First-principles data

orthorhombic SbPO₄ (space group Pnma); r2SCAN+rVV10; effective mass of electrons 1.80 m0
Rb2KGaCl6 (space group P-3m1); r2SCAN+rVV10; effective mass of electrons 0.67 m0
rhombohedral In₂O₃ (indium oxide) (space group R3̄); r2SCAN; effective mass of electrons 0.22 m0 [lab value: In2O3 (Ia-3): electron mass = 0.3 m_e (density-of-states)]
monoclinic Ca₂UO₅ (calcium uranium oxide) (space group P2₁/c); r2SCAN; effective mass of electrons 45.00 m0
TlTiSn2Cl8 (space group P-1); r2SCAN+U+rVV10; effective mass of electrons 10.00 m0
C5H16CdCl2O9P2 (space group P-1); r2SCAN+rVV10; effective mass of electrons 8.30 m0
Tl2CeAg2Te4 (space group C2/m); r2SCAN+rVV10; effective mass of electrons 31.00 m0
orthorhombic Sr₂PbTe₃ (strontium lead telluride) (space group Immm); r2SCAN+rVV10; effective mass of electrons 0.19 m0
monoclinic CsMnO₂ (cesium manganese oxide) (space group C2/c); r2SCAN+U; effective mass of electrons 0.91 m0
monoclinic TlSnBrF₂ (space group P2₁/m); r2SCAN+rVV10; effective mass of electrons 0.57 m0
C19H13BrO (space group P-1); r2SCAN+rVV10; effective mass of electrons 16.00 m0
triclinic C₁₄H₂₄AuKN₂O₆S₂ (space group P1̄); r2SCAN+rVV10; effective mass of electrons 1.70 m0
monoclinic Cs₃In₃(PO₄)₄ (space group C2/c); r2SCAN; effective mass of electrons 0.52 m0
KBiPdCl6 (space group P312); r2SCAN+rVV10; effective mass of electrons 9.90 m0
K2TlScBr6 (space group R3); r2SCAN+rVV10; effective mass of electrons 3.00 m0
SrMnO2Cl (space group Cmcm); r2SCAN+U; effective mass of electrons 2.60 m0
monoclinic Li₄CoHfO₆ (lithium cobalt hafnium oxide) (space group C2); r2SCAN+U; effective mass of electrons 3.80 m0
tetragonal La₂Hf₂O₅Se₂ (space group I4/mmm); r2SCAN; effective mass of electrons 0.65 m0
triclinic KGeH₂F₈ (space group P1̄); r2SCAN; effective mass of electrons 19.00 m0
rhombohedral MgZnSeS (space group R3m); r2SCAN; effective mass of electrons 0.19 m0
monoclinic Bi₂TeSI₂ (space group Pm); r2SCAN+rVV10; effective mass of electrons 0.33 m0
triclinic RbMnRu₂O₈ (rubidium manganese ruthenium oxide) (space group P1̄); r2SCAN; effective mass of electrons 4.80 m0
triclinic C₂₂H₃₀N₂O₁₂ (space group P1̄); r2SCAN+rVV10; effective mass of electrons 6.00 m0
Ca4Zn3FeSi8O24 (space group P1); r2SCAN+U; effective mass of electrons 0.43 m0
monoclinic InGaCrF₆ (indium gallium chromium fluoride) (space group C2); r2SCAN+U; effective mass of electrons 2.70 m0
monoclinic C₁₄H₁₂B₂O₄ (space group P2₁/c); r2SCAN+rVV10; effective mass of electrons 2.50 m0
monoclinic CaLaTi₂O₆ (calcium lanthanum titanium oxide) (space group P2); r2SCAN+U; effective mass of electrons 1.40 m0
RbNaAgBi (space group P21/m); r2SCAN+rVV10; effective mass of electrons 0.28 m0
tetragonal SrMg₃SnN₄ (strontium magnesium tin nitride) (space group I4₁/a); r2SCAN; effective mass of electrons 0.24 m0
triclinic ScPSe₃S (space group P1̄); r2SCAN+rVV10; effective mass of electrons 0.94 m0
triclinic C₂₄H₃₀O₁₈P₆Tb₂ (space group P1̄); r2SCAN+rVV10; effective mass of electrons 3.20 m0
rhombohedral Li₂ReO₃ (lithium rhenium oxide) (space group R3̄c); r2SCAN; effective mass of electrons 1.00 m0